r²SCAN+rVV10 gives LiEuSb (space group Pnma) a volume of 26 Å3/atom. DFT-r2SCAN predicts that Sc3As (space group I-4, no. 82) has a maximum local spin magnetic moment μ_spin within a sphere of 0.24 Bohr magnetons, an avg. spin splitting (VBM − 1 eV to VBM) of 0.035 eV, an average spin splitting in the lowest 1 eV of unoccupied states of 0.035 eV, a maximum current spin polarization of 17 % and a ΔE (lowest non-altermagnetic order minus lowest altermagnetic order) of -10 meV per magnetic atom. DFT-r2SCAN gives Al3IrSc2 (space group P63/mmc, no. 194) a D(E_F) of 0.25 per eV per atom. r²SCAN+rVV10 predicts that BiLa4Sb2Te (space group P2/m, no. 10) has a partial DOS of Te 5s states at E_F per eV and Te atom of 0.002 and a partial DOS of Te 5p states at E_F per eV and Te atom of 0.046. r²SCAN+rVV10 shifted to the HSE06 gap gives Sn4CaSe5 (space group Immm, no. 71) a refractive index n_a at 589 nm of 4.54, a real part of the refractive index for E ∥ b at 589 nm of 4.88 and an index of refraction along c at a wavelength of 589 nm of 5.12. r²SCAN+rVV10 predicts that FeAt2 (space group Ibam, no. 72) has a 3d-projected electron count per Fe site in the occupied bands of 6.5, an occupied Fe 3d band centre relative to the VBM of -3.18 eV, a 6p-projected electron count per At site in the occupied bands of 5.3 and an occupied At 6p band centre relative to the VBM of -2.54 eV. DFT-r2SCAN predicts that ZnMg16Sr2 (space group R3m, no. 160) has a mean Bader atomic volume of strontium of 23.5 Å3, a mean Bader atomic volume of magnesium of 17.6 Å3 and a mean Bader atomic volume of zinc of 37.0 Å3. DFT-r2SCAN gives Sn2Ni2Y (space group I4/mmm, no. 139) a calculated bandgap of 0.0 eV. DFT-r2SCAN gives Zn4La2GeSi3 (space group P-4m2, no. 115) a mean Bader atomic volume of lanthanum of 22.2 Å3, a mean Bader atomic volume of zinc of 15.4 Å3, a mean Bader atomic volume of germanium of 20.6 Å3 and a mean Bader atomic volume of silicon of 21.5 Å3. DFT-r2SCAN gives Mg2RhGa8 (space group P4/mmm) a ΔH_f of -0.2 eV/atom. r²SCAN shifted to the HSE06 gap predicts that Rh2Ra3H12 (space group P-3m1, no. 164) has a direct absorption onset at α = 1 μm⁻¹ of 4.30 eV, a calculated E_onset − E_g of 0.26 eV, a direct absorption onset at α = 10 μm⁻¹ of 4.72 eV, a direct-transition absorption coefficient α(589 nm) of 0.00 per μm and an ideal PCE at 0.5 μm absorber thickness (direct transitions only) of 0.0 %. DFT-r2SCAN gives CaCu2Ge (space group P63/mmc) an ε″ (interband, 0.5 eV) of 31, an ε″ (interband, 0.75 eV) of 19, an ε″ (interband, 1 eV) of 11, an ε″ (interband, 1.25 eV) of 12, an ε″ (interband, 1.5 eV) of 13 and an ε″ (interband, 2 eV) of 12. DFT-r2SCAN predicts that SnInV4C2 (space group P-6m2, no. 187) has a ρλ along the worst axis of 32.9 ×10⁻¹⁶ Ω m². r²SCAN+rVV10 shifted to the HSE06 gap predicts that ZnPbK2Cl6 (space group R-3, no. 148) has an ordinary refractive index at 589 nm of 1.91 and an index of refraction along c at a wavelength of 589 nm of 1.86. DFT-r2SCAN predicts that TiTa2Pd (space group P4mm) has an ε″ (interband, 3 eV) of 12 and an ε″ (interband, 5 eV) of 11. DFT-r2SCAN gives MnFe3Al4 (space group P4/mmm) an ε_1 at 633 nm of 0.01 and an ε″(633 nm) of 19. r²SCAN+rVV10 shifted to the HSE06 gap predicts that C8H4O8Pb2 (space group P-1) has a direct absorption onset at α = 1 μm⁻¹ of 5.07 eV, a calculated E_onset − E_g of 0.09 eV, a direct absorption onset at α = 10 μm⁻¹ of 5.29 eV, a direct-transition absorption coefficient α(589 nm) of 0.00 per μm and an ideal PCE at 0.5 μm absorber thickness (direct transitions only) of 0.0 %. DFT-r2SCAN gives NiFe3 (space group Pm-3n, no. 223) a spectral reflectance R(λ) at 450 nm of 60 %, a spectral reflectance R(λ) at 550 nm of 60 %, a spectral reflectance R(λ) at 633 nm of 63 % and a spectral reflectance R(λ) at 650 nm of 64 %. r²SCAN+rVV10 gives CH3Cl3Te (space group P21/c, no. 14) a ΔH_f of -0.5 eV/atom. r²SCAN+rVV10 predicts that NbS2Br2 (space group P-1) has an elastic constant C45 of 0.0 GPa, an elastic constant C46 of -0.7 GPa and an elastic constant C56 of 0.4 GPa. DFT-r2SCAN predicts that MnRhTiSe4 (space group Cm) has a main component V_zz of the EFG tensor at Mn of -1.79 ×10²¹ V/m², a η_Q(Mn) of 0.05, an absolute value of eQV_zz/h at the manganese nucleus of 14.3 MHz, a highest zero-field quadrupole resonance frequency of the Mn nuclei of 4.29 MHz, a main component V_zz of the EFG tensor at Rh of 0.97 ×10²¹ V/m² and a η_Q(Rh) of 0.38. DFT-r2SCAN gives CuMn3Ca2Ge4 (space group P-4m2, no. 115) a ΔH_f of -0.5 eV/atom. r²SCAN+rVV10 predicts that Tl2S (space group P31m) has an ab-plane effective electron mass of 0.55 m_e and an electron effective mass along the c axis of 0.43 m_e. DFT-r2SCAN predicts that GaPt2Ti2Sb (space group I-42d, no. 122) has a main component V_zz of the EFG tensor at Ti of -1.69 ×10²¹ V/m², a η_Q(Ti) of 0.95, an absolute value of eQV_zz/h at the titanium nucleus of 10.1 MHz, a highest zero-field quadrupole resonance frequency of the Ti nuclei of 1.95 MHz, a main component V_zz of the EFG tensor at Ga of -0.76 ×10²¹ V/m² and a η_Q(Ga) of 0.00. r²SCAN+U predicts that Sr21Co14O43 (space group P-1) has a mean Bader atomic volume of strontium of 16.1 Å3, a mean Bader atomic volume of cobalt of 8.7 Å3 and a mean Bader atomic volume of oxygen of 13.8 Å3. DFT-r2SCAN gives ScWIr6 (space group P4/mmm) a ΔH_f of -0.6 eV/atom. DFT-r2SCAN gives IrRu2Fe (space group Pnma, no. 62) an average partial charge on iron by Bader partitioning of 0.52 e, an average partial charge on ruthenium by Bader partitioning of -0.03 e and an average partial charge on iridium by Bader partitioning of -0.45 e. r²SCAN+rVV10 gives C20H14Co (space group P-1, no. 2) a first-neighbor distance r(C–H) of 1.08 Å, a shortest C–C distance of 1.37 Å and a first-neighbor distance r(Co–C) of 1.98 Å. r²SCAN with spin–orbit coupling gives LiBaAlF6 (space group P21/c) a spin splitting ΔE_VB of 0.00 meV, a spin-splitting parameter α of the valence band of 0.00 eV Å, a magnitude of the conduction-band spin splitting of 0.00 meV and a linear spin-splitting coefficient of the conduction band of 0.00 eV Å. r²SCAN+rVV10 predicts that C2H7NS (space group Cc, no. 9) has a 2p-projected electron count per C site in the occupied bands of 2.9, an occupied C 2p band centre relative to the VBM of -5.85 eV, a 1s-projected electron count per H site in the occupied bands of 0.6, an occupied H 1s band centre relative to the VBM of -6.52 eV, a 2p-projected electron count per N site in the occupied bands of 3.7 and an occupied N 2p band centre relative to the VBM of -7.99 eV. DFT-r2SCAN predicts that Ga2RuNi9 (space group P4/mmm, no. 123) has a bulk elastic modulus of 205 GPa. DFT-r2SCAN predicts that SnRh2Hf2 (space group P4/mbm, no. 127) has a 5p-projected electron count per Sn site in the occupied bands of 2.8 and an occupied Sn 5p band center relative to the Fermi level of -3.43 eV.